cobalt silicide (CoSi2) in Fm-3m, cubic, free-standing 0.61 nm thick (111) film, 6 atomic layers, Si termination top and bottom, bulk-truncated d_12(Si–Co) = 0.77 Å, ordered O adatoms (8.2 nm⁻²) on the top face only
functional: RPBE on rescaled r²SCAN geometries
remark: this method missed its lab check on elements' work functions
(Φ_top + Φ_bottom)/2: 5.96 eV